DFT results

Q: What does RPBE//r²SCAN+rVV10 give for the reaction OH* + CF3COOH → O2CCF3* + H2O (surface group's replacement) on α-cristobalite SiO<sub>2</sub>(101) surface with a single-silanol density of 4.9 nm⁻² (1.63 nm² cell) (remark: not checked against measurements; a higher saddle may lie on the way; the saddle covers only a later part of the step; the saddle covers only part of the step)?
A: The E<sub>b</sub>,rev referenced to the adsorbed products is 0.83 eV.

Task: estimate the HSE06 ΔSCF on r²SCAN+rVV10 geometries result for an S atom (bonded to H and C, and to Hf of the surface; donating an H bond to O) of intact adsorbed BuSH on pristine (-111) facet of m-HfO<sub>2</sub> (coverage 0.76 per nm²) (remark: not checked against measurements).
Answer: core-level S 2p3/2 binding-energy shift (relative to S bonded to H and C in gaseous BuSH) -0.59 eV